Calculated properties

With PBEsol, we obtain for an NbOI2-type monolayer of NbOI2 (at -1% biaxial strain, relaxed from a polar start) (remark: not checked against measurements; it has no polar well) a valence band maximum relative to the vacuum above of -5.229 eV and a conduction band minimum relative to the vacuum above of -4.556 eV.

With HSE06 on r²SCAN+rVV10 geometries, we obtain for a single layer of Ga₂Te₃ adopting an α-In₂Se₃-type lattice (relaxed from a polar start, fourfold metal below and sixfold above) (remark: not checked against measurements; the polar form is unstable; another form is lower than the polar one) a valence band maximum relative to the vacuum above (at 0.30 of the way from Γ to M) of -5.551 eV and a conduction band minimum relative to the vacuum above (at M) of -4.807 eV.